InGaZnO₄ in a low-density amorphous state at 5.53 g/cm³, Ga atom (bonded to 4 O; 3.94 Å from the defect) at an O vacancy holding two H (charge 0; as two H on metals; the missing O was bonded to 4 In; nearest metals In at 2.1 Å, In at 2.3 Å, In at 2.3 Å, In at 2.5 Å and Zn at 3.5 Å) / r2SCAN (remark: such values missed their lab check; a learned potential made the glass; the structure isn't a minimum in HSE06) / quadrupole coupling C_Q of ⁷¹Ga -11.9 MHz / field-gradient asymmetry η 0.78
the reaction CH3C(CH2)(O)C(CH)CH2* + O* → CH3C(CH)(O)C(CH)CH2* + OH* on Ru(10-11) / r2SCAN+rVV10//rev-vdW-DF2 (remark: the same calculation in rev-vdW-DF2 missed its lab check) / activation barrier from the separately adsorbed reactants 1.72 eV
SiO₂ (amorphous, dried, strained and exposed Si, free OH: 1.4/nm²), C atom (in C3H6O; bonded to 3 H and C; 0.2 Å above the adsorbate-free surface's top heavy atom) of reacted acetone (inserted into a surface Si-O bond), coverage 0.69 per nm² / r2SCAN ΔSCF on r2SCAN+rVV10 geometries (remark: its lab check passed, but had no case like this; one small patch, and a learned potential made the glass; the surface is metastable, as it has a lower form; other products may be lower) / core-level C 1s binding energy (from the vacuum level of the adsorbate-free surface, calibrated to one measured line) 290.54 eV
a free-standing (100) film of 6 cation layers cut from antipolar orthorhombic (Pbca) HfO2, indexed on a 10.0 × 5.2 × 5.0 Å cell, at +3% biaxial strain, bare / r2SCAN+rVV10 (remark: not checked against measurements) / energy of the equally strained crystal that it was cut from relative to the bulk monoclinic (P21/c) phase without strain 105.0 meV per cation